NbIr3 (space group R-3m); PBEsol; DOS within ~0.4 eV of E_F 0.432 states/eV per atom; polycrystalline shear modulus in the Voigt-Reuss-Hill approximation 227.7 GPa; VRH-averaged elastic modulus E 560.2 GPa; C11 578.4 GPa; C12 230.0 GPa; C44 272.4 GPa
corundum-type In2O3 (space group R-3c); PBEsol; calculated E_gap 1.1 eV [experimental value: optical gap = 3.7 eV (corundum (α))]
CaSn2Sb (space group P4/mmm), neutral Sb-on-Sn antisite, 32-atom cell, from the pure elements; r2SCAN+SOC (remark: doubtful: it includes the strain energy of another functional's geometry); E_form -0.1 eV
Ag4Cu3Al (space group R3m), silver-site indium (site 1 of 4), 1/16 substitution; PBEsol; energy of substitution -0.3 eV
Al5As3PSb (space group Cm); MACE-MPA-0 (machine-learned potential); isotropic aggregate V_P 5.904 km s⁻¹; transverse elastic wave velocity in the polycrystal 3.132 km s⁻¹; Debye temperature from elastic wave velocities 362.2 K
Au7Ag5 (space group C2/m); PBEsol; cell volume per atom 17 Å3/atom
PdZn5 (space group P-62m), (10-10) slab, t_film = 4.1 Å; r2SCAN; surface formation energy 1.2 J m-2
Ca2Ir4ZnGa3 (space group P-4m2), neutral vacant iridium site (site 2 of 3), 40-atom cell, μ_i = μ_i(pure element); r2SCAN; E_form 1.3 eV